Calculated properties

According to HISS, Ti2V2N3 [C2/m] has a calculated band gap of 0.00 eV. According to DFT (r2SCAN), WMoIrCo [Pmmm] (+2.4% (001) biaxial strain, out-of-plane dimension fixed) has a calculated band gap of 0.00 eV. At the DFT (PBEsol) level, Li3Cu [Fm-3m] shows a calculated band gap of 0.00 eV. According to HSE12s, Mg3Hf3NiPd5 [Cmm2] (at 16 gigapascals) has a calculated band gap of 0.00 eV. According to hybrid DFT (HSE06), Ba3Hf2O7 [I4/mmm] (+1.5% biaxial strain in the (100) plane) has a calculated band gap of 5.11 eV. According to PBE0, ordered Sn0.25Si0.25Ge0.5 [P-4m2] ((001)-plane biaxial strain: -0.75%) has a calculated band gap of 1.29 eV. According to revTPSS, pyrochlore Lu2V2O7 has a calculated band gap of 0.00 eV. At the DFT (PBEsol) level, YRh3Al2 [P6/mmm] shows a calculated band gap of 0.00 eV. According to DFT (r2SCAN), Sc2ZnSb [Amm2] has a calculated band gap of 0.00 eV. According to DFT (PBEsol), Ag2ScBO4 [I-4] ([100]–[001] shear strain: +1.2%) has a calculated band gap of 0.80 eV. At the hybrid DFT (HSE06) level, Cd4Zn3S7 [R3m] shows a calculated band gap of 2.31 eV. According to hybrid DFT (HSE06), MnCo3Se4 [P-43m] has a calculated band gap of 1.20 eV.